Calculated properties

[DFT-r2SCAN] amorphous InGaZnO4 of low density (5.53 g/cm³), O atom (bonded to 2 Ga and 1 Zn; 3.76 Å from the defect) at an O vacancy (charge 0; the missing O was bonded to 1 Ga and 3 Zn; nearest metals Zn at 1.7 Å, Ga at 1.8 Å, Zn at 2.2 Å, Zn at 3.3 Å and Zn at 3.5 Å) (remark: not checked against measurements; a learned potential made the glass; with the core hole its sign may differ): initial-state contribution to the O 1s binding energy shift from the average over O atoms in the defect-free film = 0.26 eV, change in the atom's initial-state O 1s binding energy on introducing the defect = -0.05 eV
[ωB97M-V//r²SCAN+rVV10] Pt(MeCp)Me3 adsorbed on bare Si(100), with buckled dimers (p(2×2)), molecularly adsorbed at 0.85 per nm² (remark: the same calculation in r2SCAN+rVV10 missed its lab check; partly dissociated, with a bond stretched by over 18%; at best metastable, as a reacted form is lower in r2SCAN+rVV10): adsorption energy (negative if bound) = -1.74 eV
[r²SCAN+rVV10] V grown pseudomorphically on Ta(110), 2 ML: work function Φ = 3.65 eV, shortest distance between the first layer and substrate Ta atoms = 2.70 angstrom, average Bader charge of the first-layer atoms = 0.14 e, abs(μ_spin) per atom (Hirshfeld, top layer) = 2.33 μ_B, top-layer ε_d relative to E_F = 0.79 eV
[ωB97X-D3(BJ)] gaseous HfCl3(SMe)⁺, doublet, cation of: trichloro(methanethiolato)hafnium: zero point energy (ZPE) = 1.140 eV
[r²SCAN+rVV10//rev-vdW-DF2] step in which adsorbed CH3C(CH)CHC(CH2)CH3 and adsorbed O react to give adsorbed CH3C(C)CHC(CH2)CH3 and adsorbed OH on Ru(0001) (remark: the same calculation in rev-vdW-DF2 missed its lab check): activation energy E_a (reference: reactants adsorbed separately) = 1.53 eV
[r²SCAN with HSE06 band edges] tetragonal barium titanate, Cr(i) center, best-case growth conditions for incorporation, μ_Cr = 0 eV with the elemental standard state as zero (remark: the perfect host is probably unstable at 0 K; a lower state may be missing; not checked against measurements): charge-state +5 formation energy (E_F at the VB maximum) = -5.96 eV, charge-state +4 formation energy (E_F at the VB maximum) = -5.34 eV, charge-state +3 formation energy (E_F at the VB maximum) = -4.49 eV, charge-state +2 formation energy (E_F at the VB maximum) = -2.93 eV, energy of defect formation with the Fermi level at the gap centre = 0.38 eV
[r²SCAN+rVV10] t-phase HfO2 (P42/nmc) with 3.12% Ca (cation-site basis) and 1.56% compensating O vacancies (O-site basis), film constrained in plane to the (111) net of the polar phase, biaxially strained by -3%, own lowest-energy orientation, alloy modeled by one Hf31CaO63 SQS (remark: not checked against measurements; the tetragonal cell is distorted, and is tetragonal only on average): calculated band gap E_g (counting any defect levels) = 4.40 eV
[CCSD(T)//ωB97X-D3(BJ)] gaseous GeMe(NH2), name: amido(methyl)germanium (remark: not checked against measurements; more diffuse functions might bind the anion more; the ion is at best metastable): EA_ad = -0.03 eV, anion vertical detachment energy = 0.24 eV
[optB88-vdW//rev-vdW-DF2] the reaction AlHCl2* → AlHCl* + Cl* on Al-terminated γ-TiAl(110) (remark: the same calculation in rev-vdW-DF2 missed its lab check): E_a from the adsorbed reactant = 0.38 eV, E_TS − E(gas-phase reactant) = -1.55 eV
[DD-RSH-CAM] ZnTe in F-43m, interstitial Cr (remark: the guest may have taken a host atom's site): d_min(Cr–Zn), q = 0 = 2.52 angstrom
[DFT (LDA)] Sn-doped polar orthorhombic HfO2 (Pca2₁) with Sn on 3.12% of cation sites, mechanically free, single Hf31SnO64 SQS, monodomain, long axis as 1, polarization as 3, sign of P taken from the fluorite reference (remark: not checked against measurements): e33 = -1.53 C/m², e31 = -1.39 C/m², e32 = -1.38 C/m², e15 = -0.19 C/m², e24 = 0.68 C/m²
[DFT-HSE06] N dopant at the O site of amorphous In-Ga-O with cation ratio In:Ga = 2:1, O site with In nearest neighbors at 2.12, 2.15, 2.24 and 2.26 Å before doping, E_C − E_F = 0, energies referred to ½N2 and ½O2 (remark: a learned potential made the glass; not checked against measurements, and a related check on crystals missed; one site in one model): E_f (q = +1) = 4.52 eV, E_f (q = -1) = 3.82 eV
[rev-vdW-DF2//r²SCAN+rVV10] AlCl3 on clean 4H-SiC(11-20), molecularly adsorbed at 0.93 per nm² (remark: the same calculation in r2SCAN+rVV10 missed its lab check; counts from the monomer, though the vapour can be largely dimers): adsorption energy (negative if bound) = -3.37 eV
[rev-vdW-DF2] elementary step CH2CHC* → CHCHC* + H* on the Ru/Si-terminated (110) surface of RuSi in the CsCl structure type (remark: this method missed its lab check): E_a from the adsorbed reactant = 1.39 eV
[transition-state theory on optB88-vdW//r²SCAN+rVV10] OH-terminated amorphous HfO2 (6.7 OH nm⁻²), reaction Hf(NMe2)4 → HfC8H24N4(H)* (in which the surface's O-H bond parts, with what it took from the surface in brackets; Hf(NMe2)4 = tetrakis(dimethylamido)hafnium) at a full inhibitor layer of CF3COOH (bound by CF3COOH + OH* → C2O2F3* + H2O; 4.2 per nm²), less one molecule per cell,, surface cell area 1.19 nm², p = 10 Pa (remark: not checked against measurements; from a constrained structure, not a true saddle; one patch of a glass that a learned potential made; with estimated vibrations): log10 of the surface reaction rate constant relative to the adsorbed state, k in s⁻¹, T = 250 °C = 8.8
[optB88-vdW//rev-vdW-DF2] the reaction 2 Ru(CO)5(g) + 3/2 Si2H6(g) → Ru2Si3(s) + 10 CO(g) + 9/2 H2(g) (remark: this method missed its lab check, putting depositions too far uphill): electronic energy of reaction = 3.34 eV, Δ_rG at 200 °C, p_i = 1 bar for every gas = -3.96 eV, Δ_rG at 300 °C, p_i = 1 bar for every gas = -5.34 eV, Δ_rG at 400 °C, p_i = 1 bar for every gas = -6.71 eV